Calculated properties

- trisilylamine adsorbed on amorphous Al2O3 with 7.2 OH per nm², non-dissociative adsorption, θ = 0.90 nm⁻²: r²SCAN+rVV10 (remark: not checked against measurements; one small patch, and a learned potential made the glass; the surface is metastable, as it has a lower form) adsorption energy, negative when adsorption is favourable -0.81 eV
- MeSH adsorbed on bare Si(100), with buckled dimers (p(2×2)), non-dissociative adsorption, θ = 0.85 nm⁻²: ωB97M-V//r²SCAN+rVV10 (remark: the same calculation in r2SCAN+rVV10 missed its lab check; at best metastable, as a reacted form is lower in r2SCAN+rVV10) adsorption energy, negative when adsorption is favourable -1.31 eV
- phenol adsorbed on amorphous SiO2 with 4.1 OH per nm², non-dissociative adsorption, θ = 0.69 nm⁻²: ωB97M-V//r²SCAN+rVV10 (remark: the same calculation in r2SCAN+rVV10 missed its lab check; one small patch, and a learned potential made the glass; the surface is metastable, as it has a lower form) adsorption energy, negative when adsorption is favourable -1.15 eV
- SiH3Cl adsorbed on Ru(0001), with a full layer of H in fcc hollows, coverage 0.99 per nm², intact: rev-vdW-DF2 (remark: not checked against measurements) adsorption energy, negative when adsorption is favourable -0.27 eV
- Ta(NtBu)(NEt2)3 adsorbed on hydroxylated monoclinic HfO2(-111), with 2.3 terminal OH and 2.3 bridging OH per nm², non-dissociative adsorption, θ = 0.57 nm⁻²: ωB97M-V//r²SCAN+rVV10 (remark: not checked against measurements; at best metastable, as a reacted form is lower in r2SCAN+rVV10) adsorption energy, negative when adsorption is favourable -1.69 eV
- cyclo-CH₂CH₂CH₂CH₂CH₂CH₂CH₂CH₂ adsorption structure on Rh(211): optB88-vdW//rev-vdW-DF2 (remark: the same calculation in rev-vdW-DF2 missed its lab check) surface binding energy of the adsorbate, Eb (negative if bound) -1.09 eV, formation energy relative to CH₄(g) and H₂(g) 4.37 eV
- MoO₂Cl₂(ads) on Zn-precovered Mo(110) with an Zn areal density of 14.3 × 10^14 cm⁻², cell cross-section 1.12 nm^2: optB88-vdW//rev-vdW-DF2 (remark: the same calculation in rev-vdW-DF2 missed its lab check on clean surfaces) surface binding energy of the adsorbate, Eb (negative if bound) -1.39 eV
- H₂S on unpassivated, bare Ir(111), non-dissociative adsorption, θ = 0.98 nm⁻²: vdW-DF2 (remark: the same calculation in r2SCAN+rVV10 missed its lab check; at best metastable, as a reacted form is lower in r2SCAN+rVV10) adsorption energy, negative when adsorption is favourable -0.67 eV
- RuCpEt(CO)2 adsorbed on hydroxylated anatase TiO2(001), with 4.7 terminal OH per nm², non-dissociative adsorption, θ = 0.78 nm⁻²: RPBE-D3//r²SCAN+rVV10 (remark: not checked against measurements; the real surface's reconstruction is left out) adsorption energy, negative when adsorption is favourable -0.87 eV
- acetylacetone (enol) adsorbed on fluorinated monoclinic ZrO2(-111), with 18.0 F per nm², non-dissociative adsorption, θ = 0.75 nm⁻²: ωB97M-V//r²SCAN+rVV10 (remark: not checked against measurements; the surface is metastable, as it has a lower form; a bond of the surface opens) adsorption energy, negative when adsorption is favourable -1.48 eV
- MoOBr3 adsorbed on Si-terminated hexagonal MoSi2(10-11): RPBE//rev-vdW-DF2 (remark: the same calculation in rev-vdW-DF2 missed its lab check; the surface itself rearranges; some starts fell apart, so it may be short-lived) surface binding energy of the adsorbate, Eb (negative if bound) -1.48 eV, energy of formation from Mo(s), HBr(g), H₂O(g) and H₂(g) -2.40 eV